Computed values

Rb2Ca2SbP (P4mm, tetragonal) by r2SCAN+SOC => spin-orbit-induced spin splitting in the valence band 0.00 meV, spin splitting of the conduction band 0.00 meV
Na2PdSe2 (Immm, orthorhombic) by r2SCAN+SOC => spin-orbit-induced spin splitting in the valence band 0.00 meV, valence-band spin-splitting coefficient α 0.00 eV Å, spin splitting of the conduction band 0.00 meV, coefficient α of the linear-in-k spin splitting in the conduction band 0.00 eV Å
Sr2SbI (R-3m, rhombohedral) by r2SCAN+SOC => spin-orbit-induced spin splitting in the valence band 0.00 meV, valence-band spin-splitting coefficient α 0.00 eV Å, spin splitting of the conduction band 0.00 meV, coefficient α of the linear-in-k spin splitting in the conduction band 0.00 eV Å
Ag3TiF7 (R3m, rhombohedral) by r2SCAN+SOC => spin-orbit-induced spin splitting in the valence band 4 meV, spin splitting of the conduction band 0.00 meV
Al2TiO5 (Cmc21, orthorhombic) by r2SCAN+SOC => spin-orbit-induced spin splitting in the valence band 0.00 meV, spin splitting of the conduction band 0.00 meV
Mg(XeF2)2(AsF6)2 (Pbam, orthorhombic) by r2SCAN+SOC => spin-orbit-induced spin splitting in the valence band 0.00 meV, valence-band spin-splitting coefficient α 0.00 eV Å, spin splitting of the conduction band 0.00 meV, coefficient α of the linear-in-k spin splitting in the conduction band 0.00 eV Å
C5H5ClN2 (P21/c) by r2SCAN+SOC => spin-orbit-induced spin splitting in the valence band 0.00 meV, valence-band spin-splitting coefficient α 0.00 eV Å, spin splitting of the conduction band 0.00 meV, coefficient α of the linear-in-k spin splitting in the conduction band 0.00 eV Å
BaAc2ZnO5 (I4/mcm) by r2SCAN+SOC => spin-orbit-induced spin splitting in the valence band 0.00 meV, valence-band spin-splitting coefficient α 0.00 eV Å, spin splitting of the conduction band 0.00 meV, coefficient α of the linear-in-k spin splitting in the conduction band 0.00 eV Å
Y4O(NO3)(OH)9 (P21, monoclinic) by r2SCAN+SOC => spin-orbit-induced spin splitting in the valence band 0.00 meV, spin splitting of the conduction band 0.00 meV
B2 KBr by r2SCAN+SOC => spin-orbit-induced spin splitting in the valence band 0.00 meV, valence-band spin-splitting coefficient α 0.00 eV Å, spin splitting of the conduction band 0.00 meV, coefficient α of the linear-in-k spin splitting in the conduction band 0.00 eV Å
NaAgCa2Br6 (R3, rhombohedral) by r2SCAN+SOC => spin-orbit-induced spin splitting in the valence band 21 meV, spin splitting of the conduction band 0.00 meV
KSnPS4 (P21/c, monoclinic) by r2SCAN+SOC => spin-orbit-induced spin splitting in the valence band 0.00 meV, valence-band spin-splitting coefficient α 0.00 eV Å, spin splitting of the conduction band 0.00 meV, coefficient α of the linear-in-k spin splitting in the conduction band 0.00 eV Å
RbLuSe2 (R-3m, rhombohedral) by r2SCAN+SOC => spin-orbit-induced spin splitting in the valence band 0.00 meV, valence-band spin-splitting coefficient α 0.00 eV Å, spin splitting of the conduction band 0.00 meV, coefficient α of the linear-in-k spin splitting in the conduction band 0.00 eV Å
K5AuP2 (P63/mmc, hexagonal) by r2SCAN+SOC => spin-orbit-induced spin splitting in the valence band 0.00 meV, valence-band spin-splitting coefficient α 0.00 eV Å, spin splitting of the conduction band 0.00 meV, coefficient α of the linear-in-k spin splitting in the conduction band 0.00 eV Å
BaZn2(AsO4)2 (R-3, rhombohedral) by r2SCAN+SOC => spin-orbit-induced spin splitting in the valence band 0.00 meV, valence-band spin-splitting coefficient α 0.00 eV Å, spin splitting of the conduction band 0.00 meV, coefficient α of the linear-in-k spin splitting in the conduction band 0.00 eV Å
C5H6O6U (P21/c, monoclinic) by r2SCAN+SOC => spin-orbit-induced spin splitting in the valence band 0.00 meV, valence-band spin-splitting coefficient α 0.00 eV Å, spin splitting of the conduction band 0.00 meV, coefficient α of the linear-in-k spin splitting in the conduction band 0.00 eV Å
Ba2Ag2ZnO2Se2 (Cmce, orthorhombic) by r2SCAN+SOC => spin-orbit-induced spin splitting in the valence band 0.00 meV, valence-band spin-splitting coefficient α 0.00 eV Å, spin splitting of the conduction band 0.00 meV, coefficient α of the linear-in-k spin splitting in the conduction band 0.00 eV Å
C26H20N2O2S4 (P-1, triclinic) by r2SCAN+SOC => spin-orbit-induced spin splitting in the valence band 0.00 meV, valence-band spin-splitting coefficient α 0.00 eV Å, spin splitting of the conduction band 0.00 meV, coefficient α of the linear-in-k spin splitting in the conduction band 0.00 eV Å
Bi3CuS5 (C2/m, monoclinic) by r2SCAN+SOC => spin-orbit-induced spin splitting in the valence band 0.00 meV, valence-band spin-splitting coefficient α 0.00 eV Å, spin splitting of the conduction band 0.00 meV, coefficient α of the linear-in-k spin splitting in the conduction band 0.00 eV Å
PaOTeI (R3m, rhombohedral) by r2SCAN+SOC => spin-orbit-induced spin splitting in the valence band 0.00 meV, valence-band spin-splitting coefficient α 0.06 eV Å, spin splitting of the conduction band 37 meV
Ca2AlNbO6 (C2/m, monoclinic) by r2SCAN+SOC => spin-orbit-induced spin splitting in the valence band 0.00 meV, valence-band spin-splitting coefficient α 0.00 eV Å, spin splitting of the conduction band 0.00 meV, coefficient α of the linear-in-k spin splitting in the conduction band 0.00 eV Å
C6H10NO5P (P-1, triclinic) by r2SCAN+SOC => spin-orbit-induced spin splitting in the valence band 0.00 meV, valence-band spin-splitting coefficient α 0.00 eV Å, spin splitting of the conduction band 0.00 meV, coefficient α of the linear-in-k spin splitting in the conduction band 0.00 eV Å
Li2TeO3 (C2/c, monoclinic) by r2SCAN+SOC => spin-orbit-induced spin splitting in the valence band 0.00 meV, valence-band spin-splitting coefficient α 0.00 eV Å, spin splitting of the conduction band 0.00 meV, coefficient α of the linear-in-k spin splitting in the conduction band 0.00 eV Å
trirutile MgSb2O6 by r2SCAN+SOC => spin-orbit-induced spin splitting in the valence band 0.00 meV, valence-band spin-splitting coefficient α 0.00 eV Å, spin splitting of the conduction band 0.00 meV, coefficient α of the linear-in-k spin splitting in the conduction band 0.00 eV Å